DFT results

Crystal, Space group, Theory, Result
rhombohedral LaNaTe₂, R3̄m, PBEsol, θD from the mean sound velocity 180.9 K
tetragonal SrCs₂F₄, I4/mmm, TASK, theoretical band gap 9.23 eV
Mg2LaZn2, I4/mmm, vdW-DF2, mean density of states in a window of roughly ±0.2 eV centred on EF 0.904 states/eV per atom
tetragonal HgHf₅, P4/mmm, HSE06, volume per atom 22.3 Å^3/atom